Calculated properties

- tetragonal Sc-Pd-Ga compound ScPd9Ga2 (P4/mmm): r2SCAN meta-GGA electrons per atom (filled shells, Sc 3d) 1.7, band centre from the Fermi level (filled shells, Sc 3d) -2.47 eV, electrons per atom (filled shells, Pd 4d) 9.3, band centre from the Fermi level (filled shells, Pd 4d) -2.70 eV, electrons per atom (filled shells, Ga 4s) 1.2, band centre from the Fermi level (filled shells, Ga 4s) -6.20 eV
- monoclinic manganese tin sulfide (Mn2SnS4) (P2/m): r2SCAN meta-GGA resistivity times mean free path along worst axis 61.5 ×10⁻¹⁶ Ω m², spin polarisation of current 42 %
- hexagonal Y-Ag-Zn compound YAgZn4 (P6/mmm): r2SCAN meta-GGA electrons per atom (filled shells, Y 4d) 2.8, band centre from the Fermi level (filled shells, Y 4d) -1.95 eV, electrons per atom (filled shells, Ag 4d) 9.8, band centre from the Fermi level (filled shells, Ag 4d) -5.22 eV, electrons per atom (filled shells, Zn 3d) 10, band centre from the Fermi level (filled shells, Zn 3d) -7.56 eV
- cubic barium plutonium oxide (Ba3Pu4O12) (Im-3): r2SCAN shifted to the HSE06 gap direct absorption at 589 nm 0.00 per μm, efficiency of an ideal solar cell 0.5 μm thick by direct absorption 8.7 %
- Rb2CaH2Cl2 (I4/mmm): r2SCAN+rVV10 shifted to the HSE06 gap refractive index at 589 nm (across c) 1.65, refractive index at 589 nm (along c) 1.67
- tetragonal Ti-Ni-Ga-Bi compound Ti2Ni2GaBi (I-42d): r2SCAN meta-GGA distance to the next valence band 0.00 eV
- monoclinic sodium silver uranium chloride (Na2AgUCl8) (P2/m): r2SCAN+U mean Bader charge (Na) 0.90 e, mean Bader charge (Ag) 0.61 e, mean Bader charge (U) 2.54 e, mean Bader charge (Cl) -0.62 e
- tetragonal Zr-Ti-Zn compound ZrTi3Zn4 (P4/mmm): r2SCAN meta-GGA mean Bader charge (Zr) 1.13 e, mean Bader charge (Ti) 1.07 e, mean Bader charge (Zn) -1.08 e
- monoclinic PdS2Se4Ta2 (C2/m): r2SCAN+rVV10 electrons per atom (filled shells, Pd 4d) 8.9, band centre from the Fermi level (filled shells, Pd 4d) -3.47 eV, electrons per atom (filled shells, Ta 5d) 3.7, electrons per atom (filled shells, Se 4p) 4.3, band centre from the Fermi level (filled shells, Se 4p) -3.33 eV, electrons per atom (filled shells, S 3p) 4.4
- monoclinic K3Sb2Te6Y (C2/m): r2SCAN+rVV10 electron mass (along b) 0.30 m_e, electron mass (along a) 0.32 m_e, electron mass (normal to the ab plane) 5.4 m_e
- Sr3Sn2VO9 (C2/m): r2SCAN+U nearest neighbours (V–O) 1.85 Å, nearest neighbours (Sn–O) 2.02 Å, nearest neighbours (Sr–O) 2.67 Å
- BaHfSi3O9 (P-6c2): r2SCAN meta-GGA distance to the next valence band 0.09 eV